DFT results

* W2CeSi2C (P4/mmm, no. 123): r²SCAN density of states at the Fermi energy 0.42 per eV per atom
* ScZr2Ru3 (P-3m1): r²SCAN density of states at the Fermi energy 0.28 per eV per atom